DFT results

compound & space group & method & magnetic moment [Bohr magnetons per atom] \\
\hline
AlNbN2 & P6_3/mmc, hexagonal & DFT-r2SCAN & 0.00 \\
SrPbSb2 & P4/mmm, tetragonal & optB86b-vdW & 0.00 \\